First-principles data

At the SevenNet-0 (machine-learned potential) level, orthorhombic CaMgAsCl [Pmm2, no. 25] shows a formation energy from the elements of -1.29 eV/atom. At the PET-MAD-S 1.6 (machine-learned potential) level, orthorhombic WTiGe2 [Pmm2, no. 25] shows a formation energy from the elements of -0.11 eV/atom.